First-principles data

* AcBi₂Li₂Na in P3̄m1: r2SCAN+rVV10 average phonon frequency of the Na atoms 148 1/cm, average phonon frequency of the Li atoms 283 1/cm, average phonon frequency of the Ac atoms 72 1/cm, average phonon frequency of the Bi atoms 72 1/cm
* Cu₃O₆W in Pa3̄: r²SCAN average phonon frequency of the Cu atoms 184 1/cm, average phonon frequency of the W atoms 191 1/cm, average phonon frequency of the O atoms 457 1/cm
* Ag3Co(CN)6 in P-31m: r²SCAN average phonon frequency of the Ag atoms 94 1/cm, average phonon frequency of the Co atoms 357 1/cm, average phonon frequency of the C atoms 742 1/cm, average phonon frequency of the N atoms 556 1/cm
* BrLuS in Pmmn: r2SCAN+rVV10 average phonon frequency of the Lu atoms 105 1/cm, average phonon frequency of the S atoms 251 1/cm, average phonon frequency of the Br atoms 109 1/cm
* Mo₂NaO₁₂P₃ in C2: r2SCAN+U average phonon frequency of the Na atoms 155 1/cm, average phonon frequency of the Mo atoms 254 1/cm, average phonon frequency of the P atoms 647 1/cm, average phonon frequency of the O atoms 500 1/cm
* ClGdO₄S in P2₁/c: r²SCAN average phonon frequency of the Gd atoms 119 1/cm, average phonon frequency of the S atoms 699 1/cm, average phonon frequency of the Cl atoms 167 1/cm, average phonon frequency of the O atoms 512 1/cm
* AuCuIn₂Te₄ in I4̄2m: r2SCAN+rVV10 ⟨ωph⟩ 108 1/cm, equivalent Debye temperature for the first phonon frequency moment 207 K, largest phonon DOS gap 8 1/cm, ZPE 20.1 meV per atom, heat capacity per unit mass at constant volume and 298 K 0.194 J/(g K)
* SrCaLaBiO6 in Pc: r²SCAN average phonon frequency of the Sr atoms 130 1/cm, average phonon frequency of the Ca atoms 250 1/cm, average phonon frequency of the La atoms 125 1/cm, average phonon frequency of the Bi atoms 163 1/cm, average phonon frequency of the O atoms 365 1/cm
* zinc nitride in Ia3̄: r²SCAN average phonon frequency of the Zn atoms 164 1/cm, average phonon frequency of the N atoms 458 1/cm
* Cd₂OSe in Cmc2₁: r²SCAN average phonon frequency of the Cd atoms 104 1/cm, average phonon frequency of the O atoms 373 1/cm, average phonon frequency of the Se atoms 128 1/cm
* Mn5O8 in C2/m: r2SCAN+U average phonon frequency of the Mn atoms 285 1/cm, average phonon frequency of the O atoms 471 1/cm
* B₄Fe₂Mo in Immm: r²SCAN average phonon frequency of the Mo atoms 221 1/cm, average phonon frequency of the Fe atoms 236 1/cm, average phonon frequency of the B atoms 594 1/cm
* Sc2TiO5 in Cmcm: r²SCAN average phonon frequency of the Sc atoms 297 1/cm, average phonon frequency of the Ti atoms 304 1/cm, average phonon frequency of the O atoms 433 1/cm
* GeNb₃S₆ in P6₃/mcm: r²SCAN average phonon frequency of the Ge atoms 81 1/cm, average phonon frequency of the Nb atoms 209 1/cm, average phonon frequency of the S atoms 288 1/cm
* CrF₆MnNa in P321: r2SCAN+U average phonon frequency of the Na atoms 199 1/cm, average phonon frequency of the Mn atoms 199 1/cm, average phonon frequency of the Cr atoms 340 1/cm, average phonon frequency of the F atoms 299 1/cm
* BiLa₂NiO₆ in P2₁/c: r2SCAN+U average phonon frequency of the La atoms 123 1/cm, average phonon frequency of the Bi atoms 132 1/cm, average phonon frequency of the Ni atoms 209 1/cm, average phonon frequency of the O atoms 323 1/cm
* Ru-1212 (Ru-1212) in P4/mbm: r²SCAN average phonon frequency of the Sr atoms 118 1/cm, average phonon frequency of the Gd atoms 128 1/cm, average phonon frequency of the Cu atoms 230 1/cm, average phonon frequency of the Ru atoms 249 1/cm, average phonon frequency of the O atoms 379 1/cm
* KY3F10 in Fm-3m: r²SCAN average phonon frequency of the K atoms 99 1/cm, average phonon frequency of the Y atoms 207 1/cm, average phonon frequency of the F atoms 281 1/cm
* LaPd₃S₄ in Pm3̄n: r²SCAN average phonon frequency of the La atoms 106 1/cm, average phonon frequency of the Pd atoms 128 1/cm, average phonon frequency of the S atoms 270 1/cm
* CaMgSn in Pnma: r²SCAN ⟨ωph⟩ 151 1/cm, equivalent Debye temperature for the first phonon frequency moment 290 K, largest phonon DOS gap 8 1/cm, ZPE 28.1 meV per atom, heat capacity per unit mass at constant volume and 298 K 0.389 J/(g K)
* BaBiIO₂ in Cmcm: r²SCAN average phonon frequency of the Ba atoms 99 1/cm, average phonon frequency of the Bi atoms 111 1/cm, average phonon frequency of the O atoms 357 1/cm, average phonon frequency of the I atoms 65 1/cm
* FeO₆Sc₂V in P1: r2SCAN+U average phonon frequency of the Fe atoms 201 1/cm, average phonon frequency of the Sc atoms 273 1/cm, average phonon frequency of the V atoms 311 1/cm, average phonon frequency of the O atoms 428 1/cm
* Ti2C in Fd-3m: r²SCAN average phonon frequency of the Ti atoms 270 1/cm, average phonon frequency of the C atoms 599 1/cm
* Ba₃CaSi₂ in Ibam: r²SCAN average phonon frequency of the Ba atoms 68 1/cm, average phonon frequency of the Ca atoms 157 1/cm, average phonon frequency of the Si atoms 182 1/cm